## SrNi2Si2N in I4/mmm
DFT-r2SCAN results
per-atom electron population of the occupied Ni(3d) states: 8.9
occupied Ni 3d band center relative to the Fermi level: -2.54 eV
per-atom electron population of the occupied Si(3p) states: 2.7
occupied Si 3p band center relative to the Fermi level: -4.16 eV
per-atom electron population of the occupied N(2p) states: 4.6
occupied N 2p band center relative to the Fermi level: -4.99 eV

## La₃Zn₃Ge₂ in Cmcm, orthorhombic
DFT-r2SCAN results
per-atom electron population of the occupied Ge(4s) states: 1.5
occupied Ge 4s band center relative to the Fermi level: -8.40 eV
per-atom electron population of the occupied Ge(4p) states: 3.4
occupied Ge 4p band center relative to the Fermi level: -2.14 eV

## Zr6In5Al in Immm
DFT-r2SCAN results
per-atom electron population of the occupied Zr(4d) states: 3.1
occupied Zr 4d band center relative to the Fermi level: -1.59 eV
per-atom electron population of the occupied In(5s) states: 1.0
occupied In 5s band center relative to the Fermi level: -6.19 eV
per-atom electron population of the occupied In(5p) states: 2.3
occupied In 5p band center relative to the Fermi level: -2.78 eV

## BaPdAgIn in R3m, rhombohedral
DFT-r2SCAN results
per-atom electron population of the occupied Ba(5p) states: 6.0
occupied Ba 5p band center relative to the Fermi level: -14.10 eV
per-atom electron population of the occupied Pd(4d) states: 9.5
occupied Pd 4d band center relative to the Fermi level: -2.80 eV
per-atom electron population of the occupied Ag(4d) states: 9.8
occupied Ag 4d band center relative to the Fermi level: -5.17 eV

## Tl2AgCuF8 in P-1
r²SCAN+U results
per-atom electron population of the occupied Tl(6s) states: 0.9
occupied Tl 6s band center relative to the Fermi level: -5.62 eV
per-atom electron population of the occupied Tl(6p) states: 0.5
occupied Tl 6p band center relative to the Fermi level: -5.57 eV
per-atom electron population of the occupied Ag(4d) states: 9.9
occupied Ag 4d band center relative to the Fermi level: -1.57 eV

## C18H9Cl3FeI2 in P-1
r²SCAN+rVV10 results
per-atom electron population of the occupied Fe(3d) states: 6.7
iron 3d band centre (filled states only, valence band top at zero): -0.59 eV
per-atom electron population of the occupied C(2p) states: 3.0
per-atom electron population of the occupied H(1s) states: 0.7
hydrogen 1s band centre (filled states only, valence band top at zero): -7.01 eV
per-atom electron population of the occupied I(5p) states: 4.9

## Ce3AgGeS7 in P63
DFT-r2SCAN results
per-atom electron population of the occupied Ag(4d) states: 9.7
silver 4d band centre (filled states only, valence band top at zero): -4.76 eV
per-atom electron population of the occupied Ce(5d) states: 1.7
per-atom electron population of the occupied Ce(4f) states: 1.2
cerium 4f band centre (filled states only, valence band top at zero): -0.24 eV
per-atom electron population of the occupied Ge(4s) states: 1.2

## LiGd(CO3)2 in C2/c
DFT-r2SCAN results
per-atom electron population of the occupied Gd(5d) states: 1.1
gadolinium 5d band centre (filled states only, valence band top at zero): -4.04 eV
per-atom electron population of the occupied Gd(4f) states: 7.1
gadolinium 4f band centre (filled states only, valence band top at zero): -3.02 eV
per-atom electron population of the occupied C(2p) states: 1.4
carbon 2p band centre (filled states only, valence band top at zero): -6.08 eV

## La₃Co₄Zn₂ in C2/m, monoclinic
DFT-r2SCAN results
per-atom electron population of the occupied Zn(3d) states: 9.9
occupied Zn 3d band center relative to the Fermi level: -7.30 eV

## Sc5Au4Sn in P4/mmm
DFT-r2SCAN results
per-atom electron population of the occupied Sn(5p) states: 3.1
occupied Sn 5p band center relative to the Fermi level: -3.07 eV

## 12R-Ba₄CeMn₃O₁₂
r²SCAN+U results
per-atom electron population of the occupied Mn(3d) states: 4.8
manganese 3d band centre (filled states only, valence band top at zero): -3.49 eV
per-atom electron population of the occupied O(2p) states: 5.0
oxygen 2p band centre (filled states only, valence band top at zero): -1.96 eV

## BiPt₄Te₈ in R3̄m, rhombohedral
r²SCAN+rVV10 results
per-atom electron population of the occupied Bi(6s) states: 1.9
occupied Bi 6s band center relative to the Fermi level: -11.11 eV
per-atom electron population of the occupied Bi(6p) states: 2.9
per-atom electron population of the occupied Pt(5d) states: 8.8
occupied Pt 5d band center relative to the Fermi level: -4.20 eV
per-atom electron population of the occupied Te(5s) states: 1.9

## FeNi₂Pt₆ in Fmmm, orthorhombic
DFT-r2SCAN results
per-atom electron population of the occupied Fe(3d) states: 6.4
occupied Fe 3d band center relative to the Fermi level: -4.03 eV
per-atom electron population of the occupied Ni(3d) states: 8.7
occupied Ni 3d band center relative to the Fermi level: -2.23 eV
per-atom electron population of the occupied Pt(5d) states: 9.0
occupied Pt 5d band center relative to the Fermi level: -3.53 eV

## TiRhGa₂ in Cmcm, orthorhombic
DFT-r2SCAN results
per-atom electron population of the occupied Ga(4p) states: 2.3
occupied Ga 4p band center relative to the Fermi level: -3.43 eV

## NiZnGa₄ in I4/mcm, tetragonal
DFT-r2SCAN results
per-atom electron population of the occupied Ga(4p) states: 2.2
occupied Ga 4p band center relative to the Fermi level: -4.10 eV

## Rb₃BaBi(P₂O₇)₂ in P2₁, monoclinic
DFT-r2SCAN results
per-atom electron population of the occupied Rb(4p) states: 6.0
rubidium 4p band centre (filled states only, valence band top at zero): -8.55 eV
per-atom electron population of the occupied Ba(5p) states: 5.9
barium 5p band centre (filled states only, valence band top at zero): -10.07 eV
per-atom electron population of the occupied Bi(6s) states: 1.8
bismuth 6s band centre (filled states only, valence band top at zero): -7.76 eV

## YSc₂Au₆ in C2/m, monoclinic
DFT-r2SCAN results
per-atom electron population of the occupied Y(4d) states: 2.3
occupied Y 4d band center relative to the Fermi level: -3.29 eV
per-atom electron population of the occupied Sc(3d) states: 1.9
occupied Sc 3d band center relative to the Fermi level: -2.48 eV
per-atom electron population of the occupied Au(5d) states: 9.6
occupied Au 5d band center relative to the Fermi level: -4.91 eV

## LaTaN3 in C2/m
DFT-r2SCAN results
per-atom electron population of the occupied N(2p) states: 3.8
occupied N 2p band center relative to the Fermi level: -4.82 eV

## Ca₄CuIn₁₂ in Im3̄m, cubic
DFT-r2SCAN results
per-atom electron population of the occupied Cu(3d) states: 9.7
occupied Cu 3d band center relative to the Fermi level: -3.57 eV
per-atom electron population of the occupied In(5s) states: 1.3
occupied In 5s band center relative to the Fermi level: -5.22 eV
per-atom electron population of the occupied In(5p) states: 2.2
occupied In 5p band center relative to the Fermi level: -2.79 eV

## NaY2PaSe6 in R3
r²SCAN+rVV10 results
per-atom electron population of the occupied Y(4d) states: 1.7
per-atom electron population of the occupied Pa(6d) states: 2.7
per-atom electron population of the occupied Pa(5f) states: 1.7
protactinium 5f band centre (filled states only, valence band top at zero): -0.68 eV
per-atom electron population of the occupied Se(4p) states: 4.6
selenium 4p band centre (filled states only, valence band top at zero): -1.34 eV

## Rb₂Cr₂UO₁₀ in P1̄, triclinic
DFT-r2SCAN results
per-atom electron population of the occupied Rb(4p) states: 6.0
rubidium 4p band centre (filled states only, valence band top at zero): -8.06 eV
per-atom electron population of the occupied Cr(3d) states: 3.9
chromium 3d band centre (filled states only, valence band top at zero): -3.48 eV
per-atom electron population of the occupied U(6d) states: 1.6
uranium 6d band centre (filled states only, valence band top at zero): -3.14 eV

## NiHfTe in Cmcm, orthorhombic
r²SCAN+rVV10 results
per-atom electron population of the occupied Te(5p) states: 4.3
occupied Te 5p band center relative to the Fermi level: -3.43 eV

## Rh5Ga2Sb in Pbam
DFT-r2SCAN results
per-atom electron population of the occupied Sb(5s) states: 1.4
occupied Sb 5s band center relative to the Fermi level: -11.02 eV
per-atom electron population of the occupied Sb(5p) states: 3.0
occupied Sb 5p band center relative to the Fermi level: -5.03 eV

## Sr₃Pt₂Sb₃ in Cmcm, orthorhombic
r²SCAN+rVV10 results
per-atom electron population of the occupied Pt(5d) states: 9.3
occupied Pt 5d band center relative to the Fermi level: -3.16 eV
per-atom electron population of the occupied Sb(5s) states: 1.7
occupied Sb 5s band center relative to the Fermi level: -9.63 eV
per-atom electron population of the occupied Sb(5p) states: 4.1
occupied Sb 5p band center relative to the Fermi level: -2.93 eV